Relaxed structures from a DFT study of Cl on O's site next to Si on Zr's site in ZrO2 (P21/c); at a 3-fold site of O

They can include metastable forms, forms that only their symmetry keeps from distorting, and reference structures, such as a clean host or a free molecule. Many lattices were held, and may come from another functional. Learned potentials proposed many of the starting structures, and made any amorphous part.

A supercell with the defect (1 Cl, 47 O, 1 Si and 23 Zr atoms, charge +1), relaxed in r2SCAN:
72
Lattice="-6.0151 5.2249 5.2704 -6.0151 -5.2249 5.2704 3.43 0 10.5114" pbc="T T T"
Si -1.653 0.237 3.239
O -3.219 1.018 3.303
Zr -4.618 2.364 4.152
Cl -2.77 -1.533 4.258
O -1.043 0.919 4.779
O -5.776 -1.274 5.369
O -5.741 3.917 5.441
O -0.485 -1.564 5.699
O -3.912 -3.492 5.978
O -3.855 1.651 5.986
Zr -2.222 2.839 6.368
Zr -2.153 -2.451 6.544
Zr 0.04 0.128 6.721
Zr -5.101 0.241 6.817
O -3.42 -0.936 7.124
O -1.509 1.317 7.649
O -6.718 -3.818 7.683
O -6.67 1.464 7.813
O -6.231 -1.299 8.017
O -1.102 -1.35 8.129
O -6.336 4.181 8.199
O -4.277 -4.242 8.597
O -9.551 0.893 8.715
O 0.793 0.851 8.657
O -4.34 0.967 8.653
Zr 2.496 -0.272 8.987
Zr -7.79 -0.198 9.019
Zr -2.672 -0.197 9.009
Zr -5.537 -2.849 9.397
Zr -5.599 2.474 9.487
O -8.981 -1.678 9.748
O -3.845 -1.697 9.753
O -3.865 3.561 9.764
O -1.942 1.292 10.35
O -7.117 1.194 10.453
O -6.643 -1.364 10.656
O -1.498 -1.256 10.682
O -4.839 -3.534 11.279
O -4.691 1.621 11.282
O 0.344 1.804 11.253
Zr -3.085 -2.391 11.618
Zr -3.04 2.82 11.612
Zr -11.078 0.233 12.032
Zr -0.791 0.252 11.981
Zr -5.941 0.19 12.05
O 1.094 -0.589 12.276
O -9.442 -0.954 12.399
O -4.255 -0.916 12.374
O -4.241 4.283 12.385
O -2.464 -3.909 13.026
O -2.288 1.314 13.039
O -7.51 1.301 13.093
O -1.905 -1.363 13.259
O -7.092 -1.34 13.279
O -1.903 3.868 13.285
O -5.174 0.916 13.959
Zr -8.637 -0.227 14.292
Zr -3.459 -0.194 14.252
Zr -1.432 -2.922 14.635
Zr -6.379 -2.848 14.611
Zr -6.393 2.392 14.736
O -4.669 -1.709 14.933
O -4.688 3.496 15.037
O -2.874 -3.99 15.649
O -7.978 1.275 15.694
O -2.807 1.282 15.675
O -7.508 -1.259 15.905
O -5.667 1.813 16.675
Zr -3.972 -2.301 16.835
Zr -3.921 2.893 16.938
Zr -6.861 0.227 17.322
O -5.112 -0.814 17.588

A supercell with the defect (1 Cl, 47 O, 1 Si and 23 Zr atoms, charge +1), relaxed in HSE06:
72
Lattice="-6.0151 5.2249 5.2704 -6.0151 -5.2249 5.2704 3.43 0 10.5114" pbc="T T T"
Si -1.646 0.236 3.229
O -3.206 1.04 3.284
Zr -4.613 2.362 4.155
Cl -2.8 -1.484 4.303
O -1.023 0.917 4.758
O -5.793 -1.278 5.378
O -5.753 3.918 5.447
O -0.491 -1.57 5.707
O -3.9 -3.506 5.966
O -3.847 1.641 5.975
Zr -2.235 2.849 6.377
Zr -2.151 -2.453 6.55
Zr 0.048 0.131 6.718
Zr -5.095 0.243 6.822
O -3.431 -0.953 7.149
O -1.494 1.32 7.635
O -6.708 -3.824 7.664
O -6.654 1.467 7.805
O -6.243 -1.298 8.027
O -1.116 -1.355 8.137
O -6.344 4.177 8.195
O -4.272 -4.229 8.582
O 0.806 0.87 8.632
O -4.328 0.977 8.638
O -9.534 0.914 8.695
Zr 2.493 -0.273 8.982
Zr -7.795 -0.204 9.023
Zr -2.679 -0.205 9.011
Zr -5.535 -2.853 9.397
Zr -5.596 2.47 9.494
O -8.999 -1.656 9.776
O -3.856 -1.683 9.775
O -3.873 3.575 9.782
O -1.93 1.291 10.34
O -7.102 1.191 10.445
O -6.657 -1.372 10.665
O -1.507 -1.257 10.694
O 0.36 1.779 11.226
O -4.826 -3.552 11.258
O -4.682 1.609 11.264
Zr -3.086 -2.389 11.618
Zr -3.043 2.824 11.609
Zr -11.073 0.235 12.031
Zr -0.785 0.257 11.98
Zr -5.932 0.192 12.051
O 1.079 -0.611 12.298
O -9.454 -0.963 12.423
O -4.268 -0.935 12.392
O -4.251 4.267 12.4
O -2.444 -3.911 13.02
O -2.274 1.314 13.031
O -7.5 1.296 13.087
O -1.921 -1.366 13.27
O -7.106 -1.338 13.289
O -1.915 3.868 13.292
O -5.158 0.936 13.934
Zr -8.641 -0.226 14.295
Zr -3.462 -0.197 14.251
Zr -6.376 -2.853 14.607
Zr -1.422 -2.926 14.636
Zr -6.384 2.388 14.737
O -4.688 -1.684 14.954
O -4.699 3.519 15.053
O -2.857 -3.992 15.635
O -7.964 1.278 15.688
O -2.79 1.279 15.665
O -7.522 -1.257 15.914
O -5.647 1.787 16.648
Zr -3.979 -2.3 16.832
Zr -3.918 2.896 16.933
Zr -6.852 0.229 17.326
O -5.128 -0.842 17.616

A supercell with the defect (1 Cl, 47 O, 1 Si and 23 Zr atoms, charge +1), relaxed in PBEsol:
72
Lattice="-6.0151 5.2249 5.2704 -6.0151 -5.2249 5.2704 3.43 0 10.5114" pbc="T T T"
Si -1.656 0.225 3.242
O -3.232 1.017 3.305
Zr -4.62 2.359 4.155
Cl -2.773 -1.537 4.267
O -1.035 0.921 4.786
O -5.778 -1.273 5.369
O -5.742 3.92 5.44
O -0.484 -1.558 5.697
O -3.908 -3.488 5.976
O -3.852 1.657 5.991
Zr -2.219 2.849 6.37
Zr -2.145 -2.444 6.543
Zr 0.04 0.135 6.722
Zr -5.101 0.248 6.818
O -3.417 -0.932 7.124
O -6.714 -3.817 7.681
O -1.505 1.32 7.652
O -6.665 1.461 7.811
O -6.234 -1.301 8.016
O -1.1 -1.351 8.129
O -6.335 4.168 8.19
O -4.278 -4.247 8.598
O -9.548 0.898 8.712
O 0.8 0.854 8.653
O -4.339 0.962 8.656
Zr 2.5 -0.279 8.987
Zr -7.789 -0.204 9.019
Zr -2.67 -0.205 9.008
Zr -5.54 -2.854 9.397
Zr -5.598 2.464 9.49
O -8.984 -1.676 9.753
O -3.846 -1.7 9.753
O -3.864 3.557 9.764
O -1.94 1.291 10.35
O -7.114 1.197 10.454
O -6.645 -1.357 10.654
O -1.503 -1.254 10.681
O -4.838 -3.531 11.277
O -4.691 1.625 11.283
O 0.349 1.799 11.25
Zr -3.085 -2.385 11.617
Zr -3.038 2.828 11.612
Zr -11.075 0.241 12.031
Zr -0.801 0.26 11.979
Zr -5.941 0.198 12.053
O 1.077 -0.601 12.281
O -9.439 -0.947 12.4
O -4.259 -0.916 12.377
O -4.243 4.284 12.385
O -2.463 -3.91 13.025
O -2.291 1.317 13.038
O -7.507 1.302 13.096
O -1.91 -1.365 13.259
O -7.092 -1.34 13.28
O -1.906 3.867 13.285
O -5.17 0.918 13.955
Zr -8.632 -0.233 14.292
Zr -3.457 -0.201 14.252
Zr -6.38 -2.857 14.611
Zr -1.435 -2.926 14.636
Zr -6.394 2.384 14.737
O -4.674 -1.706 14.938
O -4.691 3.499 15.04
O -2.872 -3.994 15.649
O -7.976 1.275 15.695
O -2.8 1.28 15.675
O -7.51 -1.256 15.906
O -5.659 1.805 16.667
Zr -3.97 -2.296 16.837
Zr -3.915 2.899 16.937
Zr -6.863 0.236 17.323
O -5.12 -0.82 17.597

A supercell with the defect (1 Cl, 47 O, 1 Si and 23 Zr atoms, charge +1), relaxed in RPBE:
72
Lattice="-6.0151 5.2249 5.2704 -6.0151 -5.2249 5.2704 3.43 0 10.5114" pbc="T T T"
Si -1.663 0.227 3.25
O -3.246 0.985 3.329
Cl -2.744 -1.583 4.219
Zr -4.625 2.36 4.155
O -1.058 0.922 4.802
O -5.76 -1.27 5.365
O -5.727 3.918 5.436
O -0.481 -1.552 5.69
O -3.921 -3.476 5.992
O -3.863 1.666 6.003
Zr -2.212 2.838 6.36
Zr -2.152 -2.445 6.538
Zr 0.034 0.133 6.726
Zr -5.105 0.243 6.817
O -3.409 -0.919 7.098
O -6.728 -3.807 7.697
O -1.522 1.319 7.658
O -6.679 1.465 7.818
O -6.22 -1.301 8.013
O -1.091 -1.349 8.125
O -6.325 4.177 8.196
O -4.284 -4.255 8.614
O 0.777 0.827 8.689
O -9.566 0.872 8.738
O -4.351 0.953 8.672
Zr 2.5 -0.276 8.991
Zr -7.785 -0.197 9.017
Zr -2.671 -0.199 9.007
Zr -5.542 -2.851 9.4
Zr -5.603 2.472 9.485
O -8.961 -1.705 9.716
O -3.837 -1.712 9.733
O -3.856 3.545 9.742
O -1.955 1.289 10.356
O -7.128 1.195 10.458
O -6.632 -1.353 10.65
O -1.49 -1.254 10.675
O -4.853 -3.514 11.303
O -4.699 1.637 11.305
O 0.323 1.836 11.286
Zr -3.084 -2.386 11.618
Zr -3.036 2.824 11.613
Zr -11.08 0.236 12.034
Zr -0.8 0.251 11.983
Zr -5.944 0.194 12.051
O 1.099 -0.576 12.249
O -9.428 -0.939 12.373
O -4.242 -0.895 12.354
O -4.228 4.306 12.364
O -2.481 -3.905 13.032
O -2.305 1.317 13.045
O -7.52 1.305 13.096
O -1.889 -1.36 13.254
O -7.079 -1.344 13.273
O -1.89 3.867 13.28
O -5.191 0.89 13.988
Zr -8.633 -0.232 14.289
Zr -3.458 -0.194 14.254
Zr -6.383 -2.852 14.614
Zr -1.44 -2.921 14.638
Zr -6.399 2.389 14.737
O -4.648 -1.741 14.906
O -4.671 3.467 15.012
O -2.888 -3.992 15.659
O -7.991 1.272 15.699
O -2.822 1.28 15.685
O -7.495 -1.256 15.899
O -5.686 1.841 16.7
Zr -3.971 -2.297 16.836
Zr -3.921 2.893 16.938
Zr -6.864 0.232 17.324
O -5.09 -0.776 17.556
